DFT results

Within r²SCAN, Cu$_{4}$Ge$_{2}$Sc$_{3}$ (space group P$\bar{6}$2m) is found to have a resistivity times mean free path along worst axis of 20.3 ×10⁻¹⁶ Ω m².
Within r²SCAN+rVV10, In$_{5}$K$_{3}$Se$_{8}$ (space group P422) is found to have a mean Bader charge (K) of 0.80 e, a mean Bader charge (In) of 1.02 e and a mean Bader charge (Se) of -0.94 e.
Within HSE, Ba$_{2}$O$_{6}$ReSr (space group R$\bar{3}$) is found to have a computed band gap of 1.30 eV.
Within r²SCAN+U, CoLi$_{2}$MnO$_{8}$P$_{2}$ (space group P2$_{1}$/m) is found to have a distance to the next valence band of its spin of 0.05 eV.